DFT results

Crystal  Space group  Method  Result  experiment
Ba2Au3GaSb4  P-4m2  r2SCAN+rVV10  450 nm reflectance 48 %; 550 nm reflectance 51 %; 633 nm reflectance 48 %; 650 nm reflectance 50 %  -
HfFe2P2  I4/mmm  r²SCAN  5d-projected electron count per Hf site in the occupied bands 3.2; mean energy of the filled hafnium 5d states measured from the Fermi level -3.74 eV; 3d-projected electron count per Fe site in the occupied bands 7.2; mean energy of the filled iron 3d states measured from the Fermi level -2.36 eV; 3p-projected electron count per P site in the occupied bands 3.5; mean energy of the filled phosphorus 3p states measured from the Fermi level -6.03 eV  -
Ba<sub>3</sub>PI<sub>2</sub>  C2/m, no. 12  r2SCAN+rVV10  Drude plasma frequency 2.71 eV; Fermi-surface rms average of v<sub>F</sub> 5.21 ×10⁵ m/s; product of electrical resistivity ρ and carrier mean free path λ 35.9 ×10⁻¹⁶ Ω m²; minimum plasma energy ħω_p 2.44 eV; largest principal plasma frequency 2.87 eV; ρλ product along the best axis 32.1 ×10⁻¹⁶ Ω m²  -
Y<sub>3</sub>Au<sub>2</sub>Al<sub>7</sub>  Cmmm, no. 65  r²SCAN  bulk modulus B<sub>0</sub> 91 GPa  -
Li<sub>2</sub>Sn  Cmcm, no. 63  r²SCAN  density of states at the Fermi level with spin-orbit coupling 0.16 per eV per atom  -
FeV<sub>5</sub>(PO<sub>4</sub>)<sub>6</sub>  P1, no. 1  r2SCAN+U  Fe atomic magnetic moment μ(Fe) 3.97 μB  -
Sc<sub>3</sub>AuSi<sub>3</sub>  C2/m, no. 12  r²SCAN  450 nm reflectance 48 %; 550 nm reflectance 48 %; 633 nm reflectance 46 %; 650 nm reflectance 46 %  -
La<sub>3</sub>Pd<sub>2</sub>Zn<sub>4</sub>  C2/m, no. 12  r²SCAN  mean net atomic charge of La from Bader analysis 1.44 e; mean net atomic charge of Pd from Bader analysis -1.22 e; mean net atomic charge of Zn from Bader analysis -0.47 e  -
tetragonal CaTiO3  I4/mcm  r²SCAN  band-gap shift per unit pressure 19.6 meV/GPa; calculated band gap volume deformation potential -3.68 eV; calculated change in the smallest direct energy gap per unit volumetric strain -3.65 eV; bulk modulus 188 GPa  CaTiO3 (perovskite, Pnma): bulk modulus = 177 GPa (isotropic aggregate)
C<sub>12</sub>H<sub>18</sub>N<sub>8</sub>O<sub>6</sub>  P-1, no. 2  r2SCAN+rVV10  second-order elastic constant C<sub>11</sub> 22.5 GPa; second-order elastic constant C<sub>12</sub> 16.3 GPa; second-order elastic constant C<sub>13</sub> 16.0 GPa; second-order elastic constant C<sub>22</sub> 27.6 GPa; second-order elastic constant C<sub>23</sub> 13.2 GPa; second-order elastic constant C<sub>33</sub> 26.4 GPa  -
SnNb3(PO4)6  R3  r²SCAN  second-order elastic constant C<sub>11</sub> 135 GPa; second-order elastic constant C<sub>12</sub> 35.8 GPa; second-order elastic constant C<sub>13</sub> 51.5 GPa; second-order elastic constant C<sub>33</sub> 67.1 GPa; second-order elastic constant C<sub>44</sub> 42.3 GPa; second-order elastic constant C<sub>14</sub> -8.3 GPa  -
Sc<sub>2</sub>GaGe  Amm2, no. 38  r²SCAN  unsigned quadrupole coupling constant (QCC) of Ge 23.7 MHz; highest Ge NQR frequency 3.96 MHz  -